First-principles data

Q: What does PBEsol give for VNbO4 in #65 (lattice parameters set to TaNbO4 values)?
A: The mean distance to the nearest neighbour is 2.001 Å and the mean distance from the V site to its 6 nearest neighbours is 2.016 Å.

Q: What does GFN1-xTB (tight binding) give for Si3Ge8C in #6?
A: The lowest optical phonon at the zone centre (negative if imaginary) is 45.90 cm⁻¹.